## Cr2TiTaN4 [Cm, no. 8]
PET-OMat-S (machine-learned potential) results
lowest optical phonon at the zone centre (negative if imaginary): 78.40 cm⁻¹

## HgZn3Se4 [P-4m2, no. 115]
DFT-PBEsol results
lowest optical phonon at the zone centre (negative if imaginary): 29.35 cm⁻¹

## MnNiSe2O8 [P-3m1]
MACE-MPA-0 (machine-learned potential) results
remark: not the ground state
lowest optical phonon at the zone centre (negative if imaginary): 27.70 cm⁻¹

## IrCu3Al3 [R3m]
PET-MAD-S 1.6 (machine-learned potential) results
lowest optical phonon at the zone centre (negative if imaginary): 58.14 cm⁻¹

## Mn5Tl2Al [I4/mmm, no. 139]
MACE-MPA-0 (machine-learned potential) results
remark: not the ground state; doubtful: it relaxed to a cell whose proportions differ from the given one's by over 8%
lowest optical phonon at the zone centre (negative if imaginary): 62.11 cm⁻¹

## WMoS3Se, atomically thin sheet, uniaxial ΔL/L0 = +1% along the in-plane direction orthogonal to a shortest lattice vector
GFN1-xTB (tight binding) results
lowest optical phonon at the zone centre (negative if imaginary): 103.8 cm⁻¹

## ScTaP2 [P4/mmm]
PET-OMAD-S (machine-learned potential) results
lowest optical phonon at the zone centre (negative if imaginary): 69.40 cm⁻¹

## La2Mg5Si3 [P4mm, no. 99]
PET-MAD-S 1.6 (machine-learned potential) results
lowest optical phonon at the zone centre (negative if imaginary): 68.39 cm⁻¹

## In3AlB8 [P6/mmm, no. 191]
PET-MAD-S 1.6 (machine-learned potential) results
lowest optical phonon at the zone centre (negative if imaginary): 44.92 cm⁻¹

## FeRh4ZnPb2 [P4/mmm, no. 123]
DFT-PBEsol results
lowest optical phonon at the zone centre (negative if imaginary): 80.79 cm⁻¹

## Ti3IrN [Pm-3m, no. 221]
PET-OMat-S (machine-learned potential) results
lowest optical phonon at the zone centre (negative if imaginary): 70.13 cm⁻¹

## Mn6FeInO2 [Fm-3m, no. 225]
PET-OMat-S (machine-learned potential) results
lowest optical phonon at the zone centre (negative if imaginary): 52.22 cm⁻¹

## Ba3SnS4 [Pmm2, no. 25]
DFT-PBEsol results
lowest optical phonon at the zone centre (negative if imaginary): 37.57 cm⁻¹

## MgGeN2 [R-3m, no. 166]
DFT-HSE06 results
lowest optical phonon at the zone centre (negative if imaginary): 221.5 cm⁻¹

## SnZrS2Se2 [C2/m, no. 12]
optB88-vdW results
lowest optical phonon at the zone centre (negative if imaginary): 20.11 cm⁻¹

## AsAt3 [R-3]
rev-vdW-DF2 results
lowest optical phonon at the zone centre (negative if imaginary): 31.89 cm⁻¹

## Na2Cd2AsP [P-4m2]
PET-OMAD-S (machine-learned potential) results
lowest optical phonon at the zone centre (negative if imaginary): 70.31 cm⁻¹

## MgPbSnTe3 [P3m1, no. 156]
DFT-PBEsol results
lowest optical phonon at the zone centre (negative if imaginary): 51.62 cm⁻¹

## Hf2CoMg [F-43m, no. 216]
PET-OMat-S (machine-learned potential) results
lowest optical phonon at the zone centre (negative if imaginary): 43.01 cm⁻¹

## CoPt7 [Fm-3m, no. 225]
DFT-r2SCAN results
lowest optical phonon at the zone centre (negative if imaginary): 76.37 cm⁻¹

## Ba4MgO5 [I4/m, no. 87]
DFT-PBEsol results
lowest optical phonon at the zone centre (negative if imaginary): -224.1 cm⁻¹
mean electronic relative permittivity: 4.410
long-wavelength refractive index (mean over directions): 2.100
birefringence (extraordinary less ordinary index): 0.010

## Mg5Co6Al [Immm, no. 71]
DFT-PBEsol results
lowest optical phonon at the zone centre (negative if imaginary): -43.44 cm⁻¹

## Mg6S4SeTe [Cm, no. 8]
PET-OMat-S (machine-learned potential) results
lowest optical phonon at the zone centre (negative if imaginary): 43.82 cm⁻¹

## MgY2SiN4 [I-42m, no. 121]
DFT-PBEsol results
lowest optical phonon at the zone centre (negative if imaginary): 166.7 cm⁻¹
mean electronic relative permittivity: 6.215
long-wavelength refractive index (mean over directions): 2.493
birefringence (extraordinary less ordinary index): 0.073